Formula, Symmetry, Method, Result
monoclinic Ag2HfB2O6, C2/m, r2SCAN, mean net atomic charge of Ag from Bader analysis 0.71 e; mean net atomic charge of Hf from Bader analysis 2.80 e; mean net atomic charge of B from Bader analysis 2.42 e; mean net atomic charge of O from Bader analysis -1.51 e
BaMg2Pd3, P6/mmm, r2SCAN, mean net atomic charge of Ba from Bader analysis 1.19 e; mean net atomic charge of Mg from Bader analysis 1.48 e; mean net atomic charge of Pd from Bader analysis -1.38 e
orthorhombic Ba2MnAs2 (barium manganese arsenide), Ibam, r2SCAN+rVV10, mean net atomic charge of Ba from Bader analysis 1.29 e; mean net atomic charge of Mn from Bader analysis 0.74 e; mean net atomic charge of As from Bader analysis -1.66 e
monoclinic Ni3GeSe2S2, C2, r2SCAN, mean net atomic charge of Ni from Bader analysis 0.54 e; mean net atomic charge of Ge from Bader analysis 1.07 e; mean net atomic charge of Se from Bader analysis -0.55 e; mean net atomic charge of S from Bader analysis -0.80 e
monoclinic NbCrCaSrO6, Pc, r2SCAN+U, mean net atomic charge of Sr from Bader analysis 1.62 e; mean net atomic charge of Ca from Bader analysis 1.62 e; mean net atomic charge of Cr from Bader analysis 1.90 e; mean net atomic charge of Nb from Bader analysis 2.82 e; mean net atomic charge of O from Bader analysis -1.33 e
orthorhombic TmSCl, Pmmn, r2SCAN+rVV10, mean net atomic charge of Tm from Bader analysis 2.04 e; mean net atomic charge of S from Bader analysis -1.31 e; mean net atomic charge of Cl from Bader analysis -0.73 e
tetragonal Cs4CoO4 (cesium cobalt oxide), I-42m, r2SCAN+U+rVV10, mean net atomic charge of Cs from Bader analysis 0.81 e; mean net atomic charge of Co from Bader analysis 1.63 e; mean net atomic charge of O from Bader analysis -1.22 e
monoclinic Sr-Au-Sn compound Sr3Au3Sn8, C2/m, r2SCAN, mean net atomic charge of Sr from Bader analysis 1.38 e; mean net atomic charge of Au from Bader analysis -1.00 e; mean net atomic charge of Sn from Bader analysis -0.14 e
triclinic Na4Fe3AlO8 (sodium iron aluminum oxide), P1, r2SCAN+U, mean net atomic charge of Na from Bader analysis 0.87 e; mean net atomic charge of Fe from Bader analysis 1.79 e; mean net atomic charge of Al from Bader analysis 2.55 e; mean net atomic charge of O from Bader analysis -1.43 e
cubic ordered RhGa0.5Al0.5, Fm-3m, r2SCAN, mean net atomic charge of Rh from Bader analysis -1.35 e; mean net atomic charge of Ga from Bader analysis 0.63 e; mean net atomic charge of Al from Bader analysis 2.07 e
trigonal RbMgAlCl6 (rubidium magnesium aluminum chloride), P-31c, r2SCAN+rVV10, mean net atomic charge of Rb from Bader analysis 0.89 e; mean net atomic charge of Mg from Bader analysis 1.74 e; mean net atomic charge of Al from Bader analysis 2.48 e; mean net atomic charge of Cl from Bader analysis -0.85 e
hexagonal magnesium nitride, P6_3/mmc, r2SCAN, mean net atomic charge of Mg from Bader analysis 1.66 e; mean net atomic charge of N from Bader analysis -2.49 e
tetragonal Cs2SeBr4Cl2, I4/mmm, r2SCAN+rVV10, mean net atomic charge of Cs from Bader analysis 0.86 e; mean net atomic charge of Se from Bader analysis 1.00 e; mean net atomic charge of Br from Bader analysis -0.42 e; mean net atomic charge of Cl from Bader analysis -0.52 e
tetragonal La-Mg-Zn-Ga compound La2MgZn3Ga4, P-4m2, r2SCAN, mean net atomic charge of La from Bader analysis 1.45 e; mean net atomic charge of Mg from Bader analysis 1.48 e; mean net atomic charge of Zn from Bader analysis -0.39 e; mean net atomic charge of Ga from Bader analysis -0.80 e
RbCeSeS, R3m, r2SCAN+rVV10, mean net atomic charge of Rb from Bader analysis 0.79 e; mean net atomic charge of Ce from Bader analysis 1.85 e; mean net atomic charge of Se from Bader analysis -1.29 e; mean net atomic charge of S from Bader analysis -1.35 e
orthorhombic Er2YbSe4 (erbium ytterbium selenide), Pnma, r2SCAN+rVV10, mean net atomic charge of Er from Bader analysis 1.88 e; mean net atomic charge of Yb from Bader analysis 1.55 e; mean net atomic charge of Se from Bader analysis -1.33 e
YRhAl, P-62m, r2SCAN, mean net atomic charge of Y from Bader analysis 1.63 e; mean net atomic charge of Rh from Bader analysis -2.64 e; mean net atomic charge of Al from Bader analysis 1.01 e
hexagonal lanthanum trifluoride, P6_3/mmc, r2SCAN, mean net atomic charge of La from Bader analysis 2.41 e; mean net atomic charge of F from Bader analysis -0.80 e
orthorhombic Mg-Ti compound Mg5Ti, Pmma, r2SCAN, mean net atomic charge of Mg from Bader analysis 0.30 e; mean net atomic charge of Ti from Bader analysis -1.48 e
tetragonal Ga-Bi compound Ga3Bi, P4mm, r2SCAN, mean net atomic charge of Ga from Bader analysis -0.01 e; mean net atomic charge of Bi from Bader analysis 0.04 e
cubic CoScTe (cobalt scandium telluride), F-43m, r2SCAN, mean net atomic charge of Co from Bader analysis -0.70 e; mean net atomic charge of Sc from Bader analysis 1.46 e; mean net atomic charge of Te from Bader analysis -0.76 e
orthorhombic Ca2BiMnO6 (calcium bismuth manganese oxide), Cmc2_1, r2SCAN+U, mean net atomic charge of Ca from Bader analysis 1.62 e; mean net atomic charge of Bi from Bader analysis 1.90 e; mean net atomic charge of Mn from Bader analysis 1.95 e; mean net atomic charge of O from Bader analysis -1.18 e
Sr2Ga, I4/mmm, r2SCAN+rVV10, mean net atomic charge of Sr from Bader analysis 1.06 e; mean net atomic charge of Ga from Bader analysis -2.11 e
tetragonal Ta5Ge3 (tantalum germanide), I4/mcm, r2SCAN, mean net atomic charge of Ta from Bader analysis 0.75 e; mean net atomic charge of Ge from Bader analysis -1.24 e